First-principles data

SCAN+rVV10 run on WMoS3Se (space group P-3m1), P substituting for Se, 1 in 6 (remark: doubtful) finished: total spin moment per cell = 0.355 Bohr magnetons, largest local spin magnetic moment μ_spin = 0.068 Bohr magnetons
DFT (LDA) run on La2Se2HF (space group P-6m2), Ti substituting for La (next to 3 H), 1 in 8 finished: total spin moment per cell = 0.926 Bohr magnetons, largest local spin magnetic moment μ_spin = 1.025 Bohr magnetons
r2SCAN+rVV10 run on scandium indium gallium nitride Sc3In3Ga2N8 (space group C2/m), neutral In vacancy (site 1 of 2), 48-atom cell finished: total spin moment per cell = 3 Bohr magnetons, largest local spin magnetic moment μ_spin = 0.501 Bohr magnetons
DFT-HSE06 run on WMo3SSe7 (space group P3m1), Bi substituting for Mo (site 1 of 3), 1 in 12 (remark: doubtful: the moment doesn't fit the electron count, so bands are partly filled on this k-mesh) finished: total spin moment per cell = 1.5 Bohr magnetons, largest local spin magnetic moment μ_spin = 0.329 Bohr magnetons
HSE06+D3(BJ) run on VSnS2Se2 (space group Cm), I substituting for Se (next to 1 Sn and 2 V), 1 in 12 finished: total spin moment per cell = 7 Bohr magnetons, largest local spin magnetic moment μ_spin = 1.684 Bohr magnetons
DFT-r2SCAN run on cesium rubidium thallium iodide CsRbTl2I4 (space group P2/m), Pb substituting for Tl (site 1 of 2), 1 in 8 finished: total spin moment per cell = 1 Bohr magnetons, largest local spin magnetic moment μ_spin = 0.498 Bohr magnetons
TASK run on Mo2SSe2Te (space group P3m1), Bi substituting for Te, 1 in 4 (remark: doubtful: the moment doesn't fit the electron count, so bands are partly filled on this k-mesh) finished: total spin moment per cell = 0.750 Bohr magnetons, largest local spin magnetic moment μ_spin = 0.128 Bohr magnetons
DFT (LDA) run on AgC4N3 (silver tricyanomethanide) (space group Ima2), Pb substituting for Ag, 1 in 4 finished: total spin moment per cell = 0.999 Bohr magnetons, largest local spin magnetic moment μ_spin = 0.238 Bohr magnetons
vdW-DF-C09 run on gamma-copper(II) molybdate, N substituting for O (site 6 of 12), 1 in 24 finished: total spin moment per cell = 2.974 Bohr magnetons, largest local spin magnetic moment μ_spin = 0.526 Bohr magnetons
DFT-PBEsol run on Fe3Pt2Pd2Ni3 intermetallic (space group P4mm), Co substituting for Ni (next to 4 Fe, 4 Ni and 4 Pt), 16.7% Co (remark: doubtful: differences from other cells or methods may come from unequal k-meshes, smearings or other settings) finished: total spin moment per cell = 24.87 Bohr magnetons
DFT-r2SCAN run on sodium lanthanum iridium oxide NaLa2IrO6 (space group P21/c), neutral O vacancy (site 3 of 3), 40-atom cell finished: total spin moment per cell = 6 Bohr magnetons, largest local spin magnetic moment μ_spin = 0.880 Bohr magnetons
DFT (LDA) run on HfZrO4 (HZO) (space group I41/a), neutral Zr vacancy, 24-atom cell finished: total spin moment per cell = 4 Bohr magnetons, largest local spin magnetic moment μ_spin = 0.667 Bohr magnetons
DFT-r2SCAN run on InSbSe3, Pb substituting for In in a sheet, 25% Pb (remark: doubtful: the moment doesn't fit the electron count, so bands are partly filled on this k-mesh) finished: total spin moment per cell = 0.778 Bohr magnetons, largest local spin magnetic moment μ_spin = 0.095 Bohr magnetons
AM05 run on LiNbO2 (lithium niobite) (space group R3m), Mo substituting for Nb, 1 in 13 finished: total spin moment per cell = 0.931 Bohr magnetons, largest local spin magnetic moment μ_spin = 0.242 Bohr magnetons
r2SCAN+rVV10 run on fergusonite lanthanum niobate, Lu substituting for Nb, 1 in 4 finished: total spin moment per cell = 2 Bohr magnetons, largest local spin magnetic moment μ_spin = 0.680 Bohr magnetons
r2SCAN+rVV10 run on SrCrF5 (space group C2/c), O substituting for F (site 3 of 3), 1 in 20 finished: total spin moment per cell = 11 Bohr magnetons, largest local spin magnetic moment μ_spin = 2.514 Bohr magnetons
DFT (LDA) run on pseudobrookite-type aluminium titanate, Cr substituting for Al, 12.5% Cr finished: total spin moment per cell = 3 Bohr magnetons, largest local spin magnetic moment μ_spin = 2.869 Bohr magnetons
HLE17 run on NiO2, Cl substituting for O in a sheet, 1 in 24 finished: total spin moment per cell = 1 Bohr magnetons, largest local spin magnetic moment μ_spin = 0.261 Bohr magnetons
WC run on Ca3SiO5 (space group P63mc), F substituting for O (site 3 of 3), 1 in 20 finished: total spin moment per cell = 1 Bohr magnetons, largest local spin magnetic moment μ_spin = 0.301 Bohr magnetons
r2SCAN+D3(BJ) run on Cs2SnCl4Br2 (space group I4/mmm), neutral Cl interstitial, 36-atom cell finished: total spin moment per cell = 1 Bohr magnetons, largest local spin magnetic moment μ_spin = 0.518 Bohr magnetons
DFT-r2SCAN run on Co5Ni3Cu2 intermetallic (space group Pm), neutral Cu vacancy (next to 6 Co, 2 Cu and 4 Ni), 40-atom cell (remark: doubtful) finished: total spin moment per cell = 45.94 Bohr magnetons
PBEsol+SOC run on UCu2P2O10 (space group C2/m), neutral O vacancy (site 1 of 4), 30-atom cell finished: total spin moment per cell = 0.011 Bohr magnetons, largest local spin magnetic moment μ_spin = 0.580 Bohr magnetons, largest absolute orbital contribution to an atom's magnetic moment = 0.058 Bohr magnetons
DFT-PBEsol run on Cd5HgS3Se3 (space group P3m1), Mn substituting for Cd (site 1 of 5), 1 in 15 finished: total spin moment per cell = 5 Bohr magnetons, largest local spin magnetic moment μ_spin = 4.164 Bohr magnetons
TM run on GaAl2P2As (space group Cm), neutral P vacancy (next to 2 Al and 2 Ga), 36-atom cell (remark: doubtful) finished: total spin moment per cell = 0.110 Bohr magnetons, largest local spin magnetic moment μ_spin = 0.015 Bohr magnetons
mBEEF run on magnesium lanthanum aluminum sulfide MgLa3AlS7 (space group P63), As substituting for S (site 3 of 3), 1 in 14 finished: total spin moment per cell = 0.999 Bohr magnetons, largest local spin magnetic moment μ_spin = 0.324 Bohr magnetons
DFT-r2SCAN run on pyrite-type GeN2 (space group Pa-3), Mg substituting for Ge, 25% Mg (remark: doubtful: the moment doesn't fit the electron count, so bands are partly filled on this k-mesh) finished: total spin moment per cell = 1.483 Bohr magnetons, largest local spin magnetic moment μ_spin = 0.173 Bohr magnetons
DFT-r2SCAN run on wurtzite-stannite Li2CdGeS4, neutral Li-on-Ge antisite, 32-atom cell finished: total spin moment per cell = 1 Bohr magnetons, largest local spin magnetic moment μ_spin = 0.246 Bohr magnetons
DFT-PBEsol run on monoclinic lanthanum tantalate, W substituting for Ta, 1 in 4 (remark: doubtful) finished: total spin moment per cell = 0.164 Bohr magnetons, largest local spin magnetic moment μ_spin = 0.083 Bohr magnetons
DFT-PBEsol run on beta-digallium triselenide, Ni substituting for Ga (site 2 of 2), 1 in 12 (remark: doubtful: the moment doesn't fit the electron count, so bands are partly filled on this k-mesh) finished: total spin moment per cell = 2.777 Bohr magnetons, largest local spin magnetic moment μ_spin = 1.148 Bohr magnetons
DFT (LDA) run on barium calcium phosphide BaCa2P2 (space group P-3m1), neutral Ba vacancy, 45-atom cell finished: total spin moment per cell = 1.998 Bohr magnetons, largest local spin magnetic moment μ_spin = 0.083 Bohr magnetons
DD-r2SCANH run on CrGa2AlO6 (space group R3), Pt substituting for Cr, 1 in 4 finished: total spin moment per cell = 10 Bohr magnetons, largest local spin magnetic moment μ_spin = 2.619 Bohr magnetons
SCAN0 run on CdHg2SeTe2 (space group C2), Ag substituting for Hg (next to 2 Se and 2 Te), 1 in 10 (remark: doubtful) finished: total spin moment per cell = 3 Bohr magnetons